First-principles data

Ga9 Ir4 Sc11 in Cmmm
functional: r2SCAN
resistivity times mean free path along worst axis: 48.9 ×10⁻¹⁶ Ω m²

Cu1 La1 Si1 in Immm
functional: r2SCAN
interband ε2 (0.5 eV): 48
interband ε2 (0.75 eV): 32
interband ε2 (1 eV): 25
interband ε2 (1.25 eV): 24
interband ε2 (1.5 eV): 16
interband ε2 (2 eV): 15